Relaxed structures from a DFT study of interstitial H near the interface of pseudomorphic In0.5Ga0.5As on InP(001)

They can include metastable forms and reference structures, such as a clean host or a free molecule. Learned potentials proposed many of the starting structures, and made any amorphous part.

A periodic cell (As56Ga24HIn72P40, charge +1), relaxed in r2SCAN:
193
Lattice="11.8138 0 0 0 11.8138 0 0 0 35.5036" pbc="T T T"
As 4.384 1.578 0.782
As 10.287 1.576 0.779
As 1.541 4.347 0.784
As 7.447 4.341 0.779
As 4.381 7.483 0.779
As 10.293 7.485 0.784
As 1.54 10.25 0.779
As 7.448 10.252 0.781
In 0.004 0.004 2.219
In 5.913 0.004 2.222
In 0.008 5.913 2.226
In 5.912 5.91 2.219
Ga 2.959 2.958 2.256
Ga 8.865 2.956 2.255
Ga 2.959 8.864 2.255
Ga 8.866 8.865 2.256
As 1.607 1.463 3.694
As 7.514 1.464 3.696
As 4.309 4.452 3.696
As 10.215 4.45 3.695
As 1.609 7.372 3.698
As 7.514 7.37 3.694
As 4.309 10.357 3.695
As 10.216 10.358 3.696
In 0.002 2.954 5.145
In 5.909 2.955 5.146
In 0.002 8.862 5.147
In 5.909 8.861 5.145
Ga 2.955 0.002 5.172
Ga 8.863 0.002 5.173
Ga 2.957 5.909 5.174
Ga 8.862 5.908 5.172
As 4.319 1.478 6.62
As 10.227 1.478 6.62
As 1.59 4.43 6.619
As 7.497 4.43 6.62
As 4.32 7.385 6.621
As 10.226 7.385 6.62
As 1.59 10.338 6.62
As 7.497 10.337 6.619
Ga 2.952 2.952 8.074
Ga 8.859 2.952 8.075
In 5.906 5.905 8.093
In 11.812 5.905 8.092
Ga 2.952 8.859 8.075
Ga 8.859 8.859 8.074
In 5.905 11.812 8.092
In 11.812 11.812 8.093
As 1.595 1.482 9.545
As 7.502 1.482 9.545
As 4.308 4.42 9.545
As 10.215 4.42 9.546
As 1.594 7.389 9.544
As 7.502 7.389 9.545
As 4.308 10.327 9.546
As 10.215 10.327 9.546
In 5.903 2.949 11.016
In 11.809 2.948 11.015
Ga 2.949 5.903 10.997
Ga 8.855 5.903 10.997
In 5.903 8.856 11.015
In 11.81 8.855 11.016
Ga 2.949 11.81 10.997
Ga 8.856 11.81 10.997
As 4.313 1.456 12.471
As 10.22 1.456 12.471
As 1.584 4.441 12.47
As 7.491 4.442 12.471
As 4.313 7.363 12.471
As 10.219 7.363 12.47
As 1.584 10.349 12.471
As 7.491 10.348 12.471
Ga 2.947 2.948 13.899
Ga 8.854 2.947 13.899
Ga 2.948 8.855 13.899
Ga 8.854 8.854 13.899
In 5.9 5.901 13.963
In 11.805 5.898 13.96
In 5.9 11.807 13.961
In 11.807 11.807 13.963
As 1.596 1.504 15.396
As 7.502 1.503 15.394
As 4.297 4.391 15.396
As 10.204 4.39 15.398
As 1.594 7.408 15.39
As 7.503 7.41 15.396
As 4.298 10.298 15.397
As 10.204 10.297 15.397
Ga 2.942 5.901 16.811
Ga 8.85 5.899 16.817
Ga 2.948 11.809 16.816
Ga 8.851 11.807 16.815
In 5.9 2.945 16.889
In 11.806 2.944 16.891
In 11.807 8.849 16.886
In 5.903 8.855 16.891
As 4.36 1.368 18.314
As 10.261 1.367 18.312
As 1.535 4.524 18.31
As 7.44 4.522 18.313
As 4.352 7.277 18.304
As 10.262 7.275 18.31
As 1.537 10.427 18.305
As 7.442 10.435 18.314
In 8.848 2.941 19.861
In 2.951 2.951 19.856
In 5.884 5.895 19.899
In 11.801 5.894 19.905
In 2.956 8.864 19.856
In 8.858 8.858 19.857
In 5.902 11.81 19.918
In 11.801 11.792 19.9
P 1.474 1.472 21.348
P 7.347 7.412 21.347
P 7.37 1.494 21.381
P 4.427 4.401 21.378
P 10.333 4.397 21.372
P 1.464 7.402 21.354
P 4.432 10.31 21.378
P 10.337 10.305 21.378
In 2.955 0 22.828
In 11.803 2.897 22.822
In 2.953 5.929 22.805
In 8.802 5.896 22.777
In 0.023 8.861 22.849
In 8.854 11.806 22.831
In 5.899 2.949 22.873
In 5.906 8.862 22.87
P 4.419 1.469 24.339
P 10.326 1.461 24.336
P 1.508 4.386 24.285
P 7.383 4.434 24.335
P 4.426 7.369 24.331
P 10.273 7.404 24.279
P 1.477 10.348 24.332
P 7.388 10.341 24.338
In 11.459 5.556 25.464
In 5.916 0.011 25.812
In 2.956 2.93 25.843
In 8.816 2.909 25.812
In 5.904 5.902 25.816
In 3.036 8.941 25.773
In 8.835 8.864 25.842
In 11.809 11.811 25.817
H 0.884 6.771 26.696
P 1.475 1.46 27.3
P 7.372 1.466 27.316
P 4.435 4.426 27.297
P 10.292 4.384 27.331
P 7.366 7.383 27.299
P 10.335 10.339 27.296
P 4.463 10.368 27.316
P 1.698 7.602 27.518
In 2.967 0.014 28.799
In 8.868 0.006 28.795
In 0.03 2.935 28.793
In 5.913 2.96 28.794
In 8.841 5.935 28.794
In 5.922 8.874 28.798
In 3.046 5.867 28.877
In 11.774 8.947 28.872
P 4.434 1.497 30.268
P 10.34 1.494 30.262
P 1.485 4.423 30.268
P 7.399 4.429 30.262
P 4.468 7.412 30.303
P 10.332 7.392 30.268
P 7.403 10.338 30.268
P 1.502 10.368 30.299
In 5.917 0.009 31.731
In 0.009 5.914 31.738
In 0.007 0.031 31.753
In 2.964 2.957 31.781
In 8.87 2.962 31.771
In 5.941 5.912 31.755
In 2.965 8.871 31.792
In 8.865 8.87 31.781
P 1.482 1.472 33.238
P 7.388 1.462 33.219
P 4.447 4.462 33.222
P 10.351 4.461 33.222
P 1.478 7.366 33.224
P 7.399 7.37 33.239
P 4.45 10.374 33.228
P 10.352 10.37 33.222
In 2.964 0.008 34.742
In 8.866 0.007 34.735
In 0.006 2.968 34.691
In 5.916 2.958 34.681
In 2.963 5.912 34.737
In 8.877 5.912 34.746
In 0.007 8.869 34.683
In 5.916 8.869 34.688

A periodic cell (As56Ga24HIn72P40, charge +1), relaxed in r2SCAN:
193
Lattice="11.8138 0 0 0 11.8138 0 0 0 35.5036" pbc="T T T"
As 4.369 1.575 0.782
As 10.274 1.574 0.776
As 1.526 4.342 0.78
As 7.434 4.343 0.782
As 4.37 7.484 0.779
As 10.278 7.485 0.78
As 1.525 10.247 0.779
As 7.436 10.252 0.777
In 5.903 0.004 2.224
In 11.807 0.005 2.222
In 5.901 5.913 2.224
In 11.808 5.913 2.224
Ga 2.948 2.959 2.258
Ga 8.857 2.958 2.257
Ga 2.948 8.866 2.257
Ga 8.856 8.867 2.255
As 1.598 1.464 3.694
As 7.506 1.464 3.695
As 4.3 4.452 3.696
As 10.208 4.45 3.695
As 1.599 7.371 3.695
As 7.506 7.372 3.694
As 4.301 10.357 3.696
As 10.207 10.358 3.696
In 5.903 2.957 5.149
In 11.811 2.957 5.149
In 5.904 8.864 5.149
In 11.81 8.864 5.148
Ga 2.95 0.004 5.174
Ga 8.857 0.004 5.175
Ga 2.95 5.911 5.176
Ga 8.857 5.911 5.174
As 4.316 1.479 6.62
As 10.223 1.479 6.621
As 1.586 4.433 6.621
As 7.493 4.433 6.62
As 4.316 7.386 6.621
As 10.223 7.386 6.62
As 1.586 10.339 6.621
As 7.493 10.339 6.621
In 5.905 0.003 8.096
In 11.812 0.002 8.097
Ga 2.952 2.955 8.078
Ga 8.858 2.956 8.077
In 5.905 5.909 8.097
In 11.812 5.91 8.096
Ga 2.951 8.863 8.078
Ga 8.859 8.862 8.078
As 1.596 1.486 9.547
As 7.503 1.486 9.547
As 4.31 4.423 9.547
As 10.216 4.423 9.547
As 1.596 7.393 9.547
As 7.503 7.393 9.547
As 4.309 10.33 9.547
As 10.216 10.33 9.547
Ga 2.953 0 11.001
Ga 8.86 0.001 11.001
In -0.001 2.954 11.02
In 5.907 2.954 11.021
Ga 2.953 5.907 11.001
Ga 8.86 5.907 11.001
In 0 8.861 11.021
In 5.906 8.861 11.02
As 4.319 1.459 12.473
As 10.226 1.46 12.473
As 1.589 4.446 12.473
As 7.497 4.446 12.474
As 4.319 7.367 12.473
As 10.226 7.366 12.474
As 1.59 10.353 12.474
As 7.496 10.353 12.474
Ga 2.954 2.951 13.903
Ga 8.862 2.953 13.904
Ga 2.955 8.859 13.904
Ga 8.861 8.859 13.903
In 0.001 0 13.967
In 5.908 -0.001 13.969
In 0.002 5.906 13.969
In 5.909 5.907 13.967
As 1.605 1.507 15.4
As 7.511 1.508 15.399
As 4.306 4.395 15.395
As 10.214 4.395 15.4
As 1.605 7.414 15.4
As 7.513 7.415 15.4
As 4.307 10.301 15.4
As 10.214 10.302 15.398
Ga 2.958 5.902 16.82
Ga 8.865 5.906 16.822
Ga 2.955 11.809 16.822
Ga 8.863 11.811 16.82
In 0.003 2.951 16.897
In 5.908 2.953 16.893
In 0.002 8.858 16.895
In 5.91 8.858 16.897
As 4.367 1.374 18.312
As 10.275 1.37 18.314
As 1.55 4.527 18.315
As 7.451 4.53 18.312
As 4.37 7.275 18.315
As 10.278 7.28 18.317
As 1.545 10.432 18.317
As 7.455 10.435 18.315
In 5.912 0 19.909
In 2.956 2.946 19.866
In 8.86 2.949 19.857
In 0.013 5.906 19.915
In 5.915 5.905 19.918
In 2.955 8.848 19.863
In 8.867 8.858 19.865
In 0.002 11.807 19.916
P 1.471 1.493 21.375
P 7.383 1.495 21.372
P 4.442 4.401 21.373
P 10.347 4.403 21.359
P 1.482 7.397 21.385
P 7.385 7.407 21.375
P 4.44 10.31 21.359
P 10.35 10.307 21.38
In 2.967 5.893 22.835
In 8.886 5.913 22.812
In 2.947 11.788 22.812
In 8.864 11.81 22.824
In 5.911 2.949 22.858
In 11.805 2.95 22.854
In 0.008 8.853 22.871
In 5.91 8.869 22.855
P 4.441 1.435 24.307
P 10.338 1.459 24.329
P 1.48 4.414 24.325
P 7.423 4.421 24.307
P 4.449 7.378 24.326
P 10.348 7.365 24.339
P 1.493 10.328 24.339
P 7.399 10.338 24.329
In 2.901 2.836 25.752
In 8.897 2.967 25.797
In 0.021 5.9 25.816
In 6.024 5.957 25.754
In 2.961 8.84 25.815
In 8.878 8.862 25.798
In 5.893 11.779 25.798
In 11.812 11.796 25.798
H 3.461 5.403 26.333
P 4.287 4.572 27.142
P 1.454 1.45 27.308
P 7.388 1.471 27.252
P 10.353 4.43 27.295
P 1.466 7.393 27.32
P 7.409 7.405 27.308
P 4.432 10.323 27.295
P 10.332 10.343 27.289
In 11.809 2.951 28.78
In 8.894 5.922 28.762
In 5.91 8.865 28.78
In 11.799 8.875 28.781
In 2.939 11.781 28.762
In 8.869 11.805 28.78
In 2.898 5.961 28.893
In 6.12 2.741 29.002
P 4.375 1.475 30.27
P 10.32 1.492 30.255
P 1.456 4.411 30.285
P 7.403 4.473 30.272
P 4.435 7.419 30.285
P 10.328 7.403 30.263
P 1.472 10.333 30.263
P 7.382 10.34 30.255
In 11.804 0.007 31.724
In 11.798 5.922 31.739
In 5.903 11.801 31.742
In 2.936 2.975 31.801
In 8.874 2.957 31.785
In 5.886 5.925 31.758
In 2.938 8.877 31.781
In 8.854 8.871 31.765
P 1.459 1.454 33.222
P 7.369 1.462 33.213
P 4.432 4.458 33.235
P 10.335 4.467 33.23
P 1.465 7.366 33.223
P 7.378 7.372 33.222
P 4.423 10.369 33.229
P 10.337 10.367 33.215
In 2.942 0.01 34.745
In 8.856 0.005 34.731
In 5.906 2.955 34.691
In 11.807 2.958 34.686
In 2.943 5.917 34.744
In 8.851 5.918 34.745
In 5.903 8.867 34.685
In 11.806 8.869 34.68

A periodic cell (As56Ga24HIn72P40, charge +1), relaxed in r2SCAN:
193
Lattice="11.8138 0 0 0 11.8138 0 0 0 35.5036" pbc="T T T"
As 4.381 1.566 0.78
As 10.283 1.562 0.777
As 1.535 4.33 0.779
As 7.441 4.329 0.78
As 4.379 7.472 0.78
As 10.285 7.471 0.783
As 1.536 10.239 0.783
As 7.446 10.24 0.777
In 0.005 5.901 2.225
In 5.911 5.901 2.224
In 0.003 11.81 2.224
In 5.912 11.809 2.222
Ga 2.957 2.948 2.257
Ga 8.863 2.947 2.256
Ga 2.957 8.854 2.258
Ga 8.863 8.856 2.257
As 1.605 1.456 3.696
As 7.512 1.456 3.696
As 4.306 4.443 3.696
As 10.213 4.442 3.694
As 1.606 7.362 3.696
As 7.511 7.363 3.696
As 10.213 10.35 3.696
As 4.307 10.35 3.694
In 5.909 2.95 5.149
In 0.002 2.95 5.149
In 0.002 8.856 5.149
In 5.908 8.857 5.149
Ga 2.956 5.903 5.176
Ga 8.862 5.903 5.174
Ga 2.956 11.81 5.174
Ga 8.862 11.81 5.175
As 4.319 1.474 6.621
As 10.226 1.474 6.621
As 1.589 4.428 6.622
As 7.496 4.428 6.62
As 4.319 7.381 6.622
As 10.226 7.381 6.621
As 1.589 10.335 6.62
As 7.496 10.335 6.621
Ga 2.954 2.952 8.078
Ga 8.861 2.952 8.078
In 0 5.905 8.097
In 5.907 5.904 8.097
Ga 2.954 8.859 8.078
Ga 8.861 8.858 8.078
In 0.001 11.811 8.096
In 5.907 11.812 8.097
As 1.596 1.484 9.547
As 7.503 1.484 9.547
As 4.309 4.421 9.548
As 10.216 4.421 9.548
As 1.596 7.391 9.548
As 7.503 7.391 9.547
As 4.309 10.328 9.548
As 10.216 10.328 9.547
Ga 2.952 0 11.001
Ga 8.859 0 11.001
In -0.001 2.953 11.02
In 5.906 2.953 11.021
Ga 2.952 5.907 11.002
Ga 8.859 5.907 11.001
In -0.001 8.86 11.021
In 5.906 8.86 11.02
As 4.315 1.462 12.474
As 10.223 1.461 12.474
As 1.586 4.447 12.473
As 7.493 4.448 12.474
As 4.316 7.369 12.474
As 10.222 7.368 12.474
As 1.587 10.355 12.474
As 7.494 10.354 12.474
Ga 2.951 2.956 13.905
Ga 8.858 2.955 13.904
Ga 2.952 8.863 13.904
Ga 8.857 8.862 13.905
In 5.904 0.001 13.968
In 11.812 0.002 13.969
In 5.904 5.908 13.969
In 11.81 5.907 13.968
As 1.599 1.514 15.4
As 7.506 1.513 15.398
As 4.3 4.4 15.4
As 10.206 4.399 15.401
As 1.599 7.419 15.396
As 7.505 7.42 15.4
As 4.301 10.307 15.4
As 10.208 10.306 15.4
Ga 2.95 0.005 16.823
Ga 8.856 0.004 16.82
Ga 2.948 5.912 16.82
Ga 8.854 5.909 16.823
In 5.903 2.956 16.895
In 11.809 2.957 16.898
In 5.903 8.864 16.898
In 11.812 8.861 16.893
As 4.36 1.382 18.317
As 10.264 1.379 18.315
As 1.536 4.539 18.315
As 7.441 4.535 18.317
As 4.356 7.288 18.315
As 10.268 7.285 18.313
As 1.538 10.441 18.313
As 7.444 10.445 18.315
In 5.904 0.008 19.917
In 11.808 0.001 19.91
In 2.951 2.967 19.863
In 8.852 2.956 19.865
In 5.893 5.909 19.915
In 11.804 5.91 19.918
In 2.95 8.869 19.867
In 8.859 8.866 19.858
P 1.465 1.505 21.359
P 7.369 1.508 21.38
P 4.424 4.418 21.386
P 10.334 4.408 21.376
P 1.463 7.413 21.373
P 7.372 7.411 21.359
P 4.434 10.322 21.376
P 10.336 10.32 21.372
In 2.958 0.026 22.812
In 8.855 0.004 22.824
In 2.938 5.921 22.835
In 8.834 5.902 22.813
In 11.809 2.946 22.855
In 5.898 2.962 22.871
In 5.914 8.864 22.854
In 11.808 8.866 22.858
P 4.412 1.487 24.339
P 10.32 1.476 24.329
P 1.457 4.437 24.326
P 7.371 4.449 24.339
P 4.426 7.4 24.325
P 10.296 7.393 24.307
P 1.465 10.38 24.307
P 7.381 10.355 24.329
In 0.012 0.036 25.798
In 5.907 0.019 25.799
In 2.945 2.975 25.816
In 8.841 2.952 25.798
In 5.885 5.914 25.817
In 11.694 5.857 25.754
In 8.822 8.848 25.797
In 3.004 8.979 25.752
H 2.443 6.411 26.333
P 1.619 7.242 27.142
P 1.473 1.492 27.295
P 7.387 1.471 27.29
P 4.439 4.422 27.321
P 10.31 4.41 27.308
P 7.366 7.385 27.296
P 10.331 10.343 27.252
P 4.452 10.365 27.308
In 2.966 0.033 28.762
In 8.85 0.009 28.781
In 5.92 2.939 28.781
In 11.809 2.949 28.78
In 8.825 5.892 28.762
In 5.91 8.864 28.78
In 3.007 5.853 28.894
In 11.599 9.073 29.002
P 4.433 1.481 30.263
P 10.337 1.474 30.255
P 1.47 4.395 30.285
P 7.391 4.411 30.263
P 10.317 7.341 30.272
P 4.45 7.404 30.286
P 1.531 10.339 30.27
P 7.399 10.322 30.255
In 0.002 0.012 31.742
In 5.921 5.892 31.739
In 5.915 11.807 31.724
In 2.967 2.937 31.781
In 8.865 2.943 31.765
In 0.019 5.889 31.758
In 2.969 8.839 31.802
In 8.845 8.857 31.786
P 1.482 1.444 33.229
P 7.382 1.447 33.215
P 4.44 4.448 33.223
P 10.341 4.442 33.222
P 7.384 7.347 33.23
P 1.473 7.355 33.235
P 4.446 10.36 33.222
P 10.35 10.352 33.214
In 0.002 2.946 34.685
In 5.913 2.945 34.68
In 2.962 5.896 34.744
In 8.868 5.896 34.745
In 0 8.859 34.691
In 5.912 8.856 34.686
In 2.963 11.804 34.746
In 8.863 11.809 34.731

A periodic cell (As56Ga24HIn72P40, net moment 1 μB), relaxed in r2SCAN:
193
Lattice="11.8138 0 0 0 11.8138 0 0 0 35.5036" pbc="T T T"
As 4.367 1.558 0.777
As 10.267 1.558 0.783
As 1.523 4.326 0.776
As 7.428 4.321 0.784
As 4.353 7.463 0.787
As 10.272 7.466 0.776
As 1.519 10.22 0.788
As 7.429 10.236 0.777
Ga 2.948 2.945 2.248
In 5.899 5.899 2.215
In 11.807 5.899 2.214
Ga 8.853 8.853 2.248
In 5.902 11.808 2.217
In 11.807 11.805 2.215
Ga 8.852 2.944 2.256
Ga 2.94 8.845 2.262
As 1.597 1.452 3.692
As 7.503 1.452 3.699
As 4.298 4.44 3.693
As 10.206 4.441 3.694
As 1.592 7.354 3.702
As 7.504 7.36 3.692
As 4.298 10.347 3.693
As 10.204 10.347 3.693
In 11.812 2.95 5.141
In 5.903 2.951 5.143
In 5.904 8.857 5.141
In 11.808 8.858 5.145
Ga 2.95 5.9 5.173
Ga 8.857 5.903 5.169
Ga 2.951 11.81 5.169
Ga 8.858 11.808 5.171
As 4.316 1.475 6.618
As 10.224 1.475 6.618
As 1.586 4.425 6.62
As 7.494 4.427 6.618
As 4.317 7.381 6.618
As 10.222 7.381 6.619
As 1.587 10.334 6.618
As 7.493 10.333 6.619
In 0.002 0.002 8.091
In 5.909 0.002 8.091
Ga 2.955 2.953 8.074
Ga 8.862 2.954 8.073
In 0.002 5.908 8.091
In 5.909 5.909 8.091
Ga 2.955 8.861 8.073
Ga 8.861 8.861 8.073
As 1.599 1.487 9.543
As 7.506 1.487 9.544
As 4.313 4.424 9.543
As 10.22 4.424 9.543
As 1.599 7.394 9.544
As 7.507 7.394 9.543
As 4.313 10.331 9.543
As 10.22 10.331 9.543
Ga 2.96 0.007 10.996
Ga 8.867 0.005 10.997
In 0.007 2.96 11.016
In 5.913 2.96 11.017
Ga 2.96 5.912 10.997
Ga 8.867 5.913 10.997
In 0.006 8.867 11.017
In 5.915 8.867 11.015
As 4.324 1.467 12.469
As 10.233 1.467 12.467
As 1.596 4.454 12.47
As 7.503 4.455 12.468
As 4.328 7.374 12.466
As 10.232 7.374 12.469
As 1.596 10.364 12.466
As 7.503 10.36 12.47
Ga 2.964 2.964 13.902
Ga 8.871 2.964 13.897
Ga 2.967 8.874 13.893
Ga 8.871 8.87 13.903
In 0.011 0.012 13.966
In 5.917 0.011 13.965
In 0.011 5.918 13.966
In 5.918 5.918 13.965
As 1.613 1.522 15.396
As 7.521 1.523 15.389
As 4.316 4.41 15.394
As 10.222 4.405 15.391
As 1.619 7.435 15.383
As 7.521 7.428 15.396
As 4.316 10.314 15.393
As 10.224 10.315 15.394
Ga 2.969 0.014 16.82
Ga 8.874 0.017 16.815
Ga 2.968 5.931 16.811
Ga 8.875 5.917 16.819
In 0.012 2.968 16.897
In 5.924 2.969 16.892
In 0.024 8.878 16.889
In 5.921 8.876 16.897
As 4.382 1.393 18.305
As 10.281 1.39 18.311
As 7.465 4.544 18.312
As 1.553 4.564 18.295
As 4.38 7.298 18.313
As 10.302 7.292 18.295
As 1.559 10.456 18.314
As 7.467 10.458 18.305
In 2.972 2.994 19.837
In 8.899 8.879 19.838
In 0.015 0.021 19.918
In 5.929 0.022 19.913
In 8.876 2.97 19.873
In 0.015 5.923 19.922
In 5.927 5.924 19.918
In 2.976 8.882 19.869
P 1.478 1.561 21.332
P 7.433 7.419 21.337
P 7.394 1.517 21.376
P 4.45 4.424 21.365
P 10.359 4.424 21.377
P 1.489 7.426 21.369
P 4.461 10.339 21.366
P 10.362 10.326 21.365
In 8.883 0.013 22.828
In 2.972 0.074 22.773
In 2.973 5.931 22.826
In 8.879 5.926 22.835
In 5.976 8.881 22.822
In 0.017 2.973 22.877
In 5.92 2.977 22.871
In 0.025 8.88 22.869
P 4.439 1.491 24.327
P 10.345 1.481 24.331
P 1.5 4.462 24.338
P 7.402 4.453 24.332
P 4.515 7.383 24.261
P 10.355 7.393 24.338
P 1.491 10.442 24.255
P 7.413 10.361 24.329
In 3.117 9.03 25.607
In 0.017 0.019 25.813
In 5.932 0.026 25.805
In 8.83 2.923 25.804
In 2.962 2.963 25.814
In 11.718 5.811 25.808
In 5.925 5.924 25.814
In 8.871 8.869 25.815
H 1.975 7.888 26.767
P 1.482 1.49 27.296
P 7.38 1.473 27.312
P 4.439 4.442 27.293
P 10.274 4.364 27.312
P 7.396 7.389 27.296
P 10.353 10.343 27.293
P 4.474 10.379 27.294
P 1.128 7.032 27.672
In 2.95 -0.001 28.766
In 5.896 2.946 28.782
In 11.799 2.935 28.789
In 8.842 5.891 28.79
In 5.906 8.856 28.765
In 8.855 11.801 28.782
In 2.974 5.791 28.896
In 11.7 8.878 28.894
P 4.412 1.474 30.261
P 10.321 1.465 30.267
P 1.46 4.343 30.332
P 7.371 4.41 30.267
P 4.423 7.388 30.257
P 10.253 7.368 30.331
P 1.48 10.326 30.256
P 7.379 10.315 30.261
In 5.892 5.895 31.729
In 11.797 5.89 31.734
In 5.897 11.803 31.713
In 11.804 11.798 31.728
In 2.941 2.89 31.811
In 8.848 2.94 31.762
In 2.943 8.849 31.76
In 8.799 8.847 31.81
P 7.366 1.44 33.217
P 4.422 4.435 33.222
P 10.326 4.436 33.228
P 1.462 7.35 33.216
P 10.326 10.346 33.222
P 4.426 10.351 33.216
P 1.45 1.409 33.257
P 7.336 7.338 33.257
In 5.9 2.942 34.674
In 11.799 2.939 34.683
In 2.943 5.894 34.725
In 8.847 5.89 34.737
In 11.802 8.848 34.672
In 5.877 8.854 34.692
In 2.948 11.782 34.747
In 8.851 11.806 34.727

A periodic cell (As56Ga24HIn72P40, net moment 1 μB), relaxed in r2SCAN:
193
Lattice="11.8138 0 0 0 11.8138 0 0 0 35.5036" pbc="T T T"
As 4.391 1.554 0.783
As 10.291 1.557 0.779
As 1.549 4.322 0.779
As 7.457 4.321 0.783
As 4.389 7.463 0.779
As 10.308 7.469 0.795
As 1.543 10.216 0.794
As 7.455 10.233 0.779
In 0.023 5.893 2.224
In 5.922 5.893 2.215
In 0.011 11.802 2.216
In 5.924 11.801 2.22
Ga 2.97 2.941 2.252
Ga 8.872 2.938 2.256
Ga 2.966 8.837 2.26
Ga 8.875 8.852 2.255
As 1.613 1.449 3.694
As 7.521 1.448 3.702
As 4.317 4.438 3.697
As 10.223 4.437 3.695
As 1.617 7.351 3.708
As 7.521 7.357 3.694
As 4.316 10.343 3.695
As 10.222 10.347 3.7
In 0.011 2.943 5.144
In 5.917 2.944 5.146
In 0.01 8.851 5.146
In 5.917 8.85 5.144
Ga 2.968 5.894 5.178
Ga 8.871 5.898 5.17
Ga 2.964 11.804 5.17
Ga 8.871 11.805 5.176
As 4.325 1.471 6.621
As 10.233 1.472 6.623
As 1.596 4.421 6.623
As 7.503 4.424 6.62
As 4.327 7.378 6.624
As 10.232 7.378 6.621
As 1.596 10.33 6.621
As 7.502 10.329 6.622
Ga 2.959 2.947 8.077
Ga 8.867 2.95 8.076
In 0.006 5.901 8.093
In 5.914 5.901 8.095
Ga 2.96 8.856 8.076
Ga 8.866 8.855 8.076
In 0.006 11.808 8.094
In 5.912 11.808 8.093
As 1.598 1.483 9.547
As 7.505 1.483 9.546
As 4.312 4.42 9.547
As 10.219 4.421 9.547
As 1.599 7.39 9.546
As 7.505 7.39 9.547
As 4.312 10.328 9.547
As 10.219 10.328 9.547
Ga 2.954 0 10.999
Ga 8.861 0 11
In 0.001 2.952 11.019
In 5.907 2.952 11.019
Ga 2.954 5.907 11
Ga 8.861 5.907 10.999
In 0 8.859 11.019
In 5.907 8.858 11.019
As 4.314 1.463 12.472
As 10.222 1.463 12.473
As 1.585 4.449 12.472
As 7.492 4.45 12.47
As 4.314 7.37 12.473
As 10.22 7.37 12.471
As 1.585 10.358 12.469
As 7.492 10.356 12.472
Ga 2.949 2.958 13.904
Ga 8.856 2.959 13.902
Ga 2.948 8.868 13.901
Ga 8.856 8.864 13.904
In 5.901 0.003 13.967
In 11.81 0.004 13.969
In 5.903 5.91 13.968
In 11.806 5.91 13.966
As 1.595 1.518 15.398
As 7.5 1.519 15.391
As 4.296 4.404 15.396
As 10.202 4.405 15.397
As 1.588 7.43 15.389
As 7.501 7.424 15.398
As 4.295 10.312 15.397
As 10.204 10.31 15.396
Ga 2.945 0.009 16.825
Ga 8.85 0.01 16.815
Ga 2.938 5.922 16.808
Ga 8.85 5.915 16.825
In 5.899 2.96 16.896
In 11.804 2.963 16.897
In 5.896 8.868 16.897
In 11.804 8.869 16.9
As 4.354 1.388 18.314
As 10.254 1.387 18.306
As 7.436 4.541 18.314
As 1.527 4.557 18.301
As 4.339 7.295 18.302
As 10.257 7.294 18.315
As 1.529 10.451 18.315
As 7.435 10.455 18.305
In 5.898 0.012 19.92
In 11.796 0.017 19.913
In 2.944 2.987 19.851
In 8.847 2.961 19.869
In 5.873 5.914 19.903
In 11.799 5.92 19.922
In 2.939 8.873 19.871
In 8.841 8.878 19.861
P 1.446 1.548 21.338
P 7.329 7.43 21.339
P 7.361 1.516 21.376
P 4.421 4.42 21.379
P 10.325 4.42 21.369
P 1.456 7.42 21.376
P 4.422 10.33 21.368
P 10.321 10.334 21.363
In 8.844 0.016 22.834
In 2.942 0.064 22.78
In 2.938 5.922 22.838
In 8.797 5.918 22.781
In 5.893 2.967 22.884
In 11.801 2.973 22.872
In 5.886 8.872 22.872
In 11.792 8.881 22.86
P 4.407 1.481 24.331
P 10.317 1.491 24.325
P 1.476 4.448 24.342
P 7.376 4.455 24.331
P 4.414 7.382 24.342
P 10.247 7.399 24.256
P 1.457 10.43 24.254
P 7.367 10.358 24.325
In 11.692 5.899 25.704
In 2.961 8.984 25.701
In 5.893 0.01 25.814
In 11.799 0.022 25.803
In 2.946 2.955 25.831
In 8.85 2.968 25.813
In 5.903 5.913 25.832
In 8.837 8.874 25.803
P 1.135 7.726 26.946
P 1.475 1.468 27.297
P 7.388 1.471 27.282
P 4.489 4.37 27.3
P 10.345 4.431 27.297
P 7.39 7.383 27.297
P 4.431 10.331 27.296
P 10.286 10.388 27.27
H 2.014 6.845 27.775
In 8.841 0.019 28.779
In 0.013 2.945 28.782
In 5.944 2.916 28.79
In 8.864 5.902 28.781
In 5.913 8.847 28.781
In 11.719 8.955 28.795
In 2.958 11.81 28.782
In 3.138 5.717 28.979
P 4.439 1.464 30.266
P 10.344 1.473 30.257
P 1.491 4.338 30.336
P 7.411 4.407 30.264
P 4.503 7.383 30.332
P 10.349 7.376 30.257
P 1.497 10.311 30.257
P 7.401 10.316 30.256
In 0.023 5.894 31.73
In 0.016 11.801 31.721
In 5.92 11.791 31.724
In 2.971 2.884 31.817
In 8.884 2.94 31.766
In 5.974 5.888 31.771
In 2.967 8.838 31.773
In 8.872 8.844 31.761
P 7.392 1.439 33.215
P 4.458 4.431 33.224
P 10.362 4.441 33.225
P 1.486 7.346 33.228
P 4.449 10.343 33.225
P 10.356 10.346 33.213
P 1.478 1.4 33.261
P 7.427 7.35 33.258
In 0.014 2.937 34.679
In 5.927 2.935 34.68
In 2.975 5.887 34.729
In 5.924 8.846 34.679
In 0.011 8.851 34.675
In 8.875 11.8 34.723
In 8.899 5.89 34.754
In 2.973 11.776 34.755
